Simulation summary

La3O7U in Cmcm was studied in r2SCAN+U, where its average volume per atom equals 16.3 Å3/atom.
Au2MgZn in P4/mmm was studied in DFT (r2SCAN), where its average volume per atom equals 16.5 Å3/atom.